First-principles data

According to HSEsol, a substitutional In impurity at the Ge site ($\mathrm{In_{Ge}}$) (site 3 of 3) in orthorhombic Ca$_{5}$Ge$_{3}$O (Fmmm) (1 out of 12) has a density of states within about 0.4 eV of the Fermi level of 0.379 states/eV per atom.
At the DFT (r2SCAN) level, neutral antisite Co on the Ir sublattice ($\mathrm{Co_{Ir}}$) in monoclinic Ir$_{4}$Co (C2/m) (supercell size: 30 atoms) shows a density of states within about 0.4 eV of the Fermi level of 0.942 states/eV per atom, a spin polarisation near the Fermi level of -12.40 %, a net spin moment of the cell of 16.39 μB and a largest spin moment on one atom of 2.008 μB.
According to DFT (r2SCAN), a substitutional Rh impurity at the Fe site ($\mathrm{Rh_{Fe}}$) in perovskite SrFeO$_{3}$ (doped with 12.5% rhodium) (remark: doubtful) has a density of states within about 0.4 eV of the Fermi level of 0.201 states/eV per atom, a spin polarisation near the Fermi level of -13.34 %, a net spin moment of the cell of 28.66 μB and a largest spin moment on one atom of 3.397 μB.
According to mBEEF, tetragonal Ti$_{2}$MnIr$_{2}$NiAl$_{2}$ (P$\bar{4}$m2) has a density of states within about 0.4 eV of the Fermi level of 0.389 states/eV per atom.
According to DFT (r2SCAN), a substitutional Ti impurity at the vanadium site ($\mathrm{Ti_{V}}$) (8-fold site) in tetragonal V$_{5}$W$_{4}$ (I4/mmm) (1 out of 15) has a density of states within about 0.4 eV of the Fermi level of 1.040 states/eV per atom.
According to r2SCAN+D3(BJ), trigonal MgSc$_{3}$In$_{2}$ (P$\bar{3}$m1) has a density of states within about 0.4 eV of the Fermi level of 0.670 states/eV per atom.
At the rVV10 level, I substituting for Te (6-fold site) in hexagonal Sb2Te (P-3m1) (1 in 12) shows a density of states within about 0.4 eV of the Fermi level of 0.357 states/eV per atom.
According to DFT (LDA), cubic Ba$_{2}$Ir$_{3}$O$_{9}$ (I23) has a density of states within about 0.4 eV of the Fermi level of 0.565 states/eV per atom.
According to hybrid DFT (HSE06), a neutral vacancy on the vanadium sublattice ($\mathrm{v_{V}}$) (next to 4 Ru and 4 V) in cubic V$_{3}$Ru (Fm$\bar{3}$m) (supercell size: 32 atoms) has a density of states within about 0.4 eV of the Fermi level of 0.575 states/eV per atom.
At the DFT-PBEsol level, neutral interstitial Sb ($\mathrm{Sb_{i}}$) in hexagonal Ba$_{5}$Sb$_{3}$ (P6$_{3}$/mcm) (supercell size: 32 atoms) shows a density of states within about 0.4 eV of the Fermi level of 0.345 states/eV per atom.
At the TM level, a neutral Pd vacancy (site 5 of 5) in TaFePd14 (P4/mmm) (32-atom cell) shows a density of states within about 0.4 eV of the Fermi level of 0.949 states/eV per atom, a spin polarisation near the Fermi level of -11.52 %, a net spin moment of the cell of 8.623 μB and a largest spin moment on one atom of 3.322 μB.
According to HSE12s, a neutral Sn vacancy in Ti2Ni2Sn (P42/mnm) (40-atom cell) has a density of states within about 0.4 eV of the Fermi level of 0.460 states/eV per atom.